Simulation summary

r2SCAN, for the best-conducting or the mean polarisation gives Tb2PS (R-3m) a photon energy at which the interband ε2 reaches 1 for the best-conducting or the mean polarization of 0.56 eV and a lowest plasmon energy for the most conductive or the average polarisation of 1.85 eV.